{"compound": "(-111)-oriented monoclinic HfO2 after surface hydroxylation (2.3 × 10¹⁴ terminal and 2.3 × 10¹⁴ bridging OH groups/cm²)", "system": "surface Hf atom (bonded to 6 O; 1.9 Å below the surface's top heavy atom; one of 6 alike)", "method": "PBEsol ΔSCF on r2SCAN+rVV10 geometries", "remark": "its lab check passed, but had no case like this; its calibration, in a metal, may not carry over; less sure for a transition metal in a compound", "Hf 4f7/2 CEBE (vs. vacuum, calibrated to one measured line) [eV]": 21.18}
{"compound": "(101) face of alpha-cristobalite SiO2 carrying 4.9 hydroxyls per square nanometre as single silanols", "system": "Hf atom (in H2HfI2N; bonded to N and 2 I, and to 2 O of the surface) of the adsorbed product of the step O-HfI3* + NH3 → O-HfI2(NH2)* + HI (earlier: HfI4 binds at O-H and loses I as HI), surface coverage 0.61 nm⁻²", "method": "r2SCAN ΔSCF on r2SCAN+rVV10 geometries", "remark": "its lab check passed, but had no case like this; its calibration, in a metal, may not carry over; the product may have lower forms; less sure for a transition metal in a compound", "Hf 4f7/2 XPS binding energy referred to the vacuum level of the surface before adsorption and calibrated to a single measured peak [eV]": 22.71}